HgZn3STe3 (R3m) (+1.5% biaxial strain in the (0001) plane) was studied in Stillinger-Weber (force field), where its mean atomic volume equals 28 A^3/atom.
Within MACE-MPA-0 (machine-learned potential), hexagonal LiAgSi2 (P-6m2) is found to have a mean atomic volume of 33 A^3/atom.
Within HSE06 hybrid DFT, monoclinic BaSrCdLaTe4 (P2/m) is found to have a calculated energy gap of 0.0 eV.
trigonal ordered Zn0.5Hg0.5S0.25Se0.75 (P3m1) was studied in ωB97X, where its calculated energy gap equals 5.1 eV.